Simulation summary

Compound	System	Theory	Shortest H_ads–Re_surf bond distance [Å]
atomic H adsorbed on bare Re(0001)	coverage 0.95 per nm²	RPBE	1.95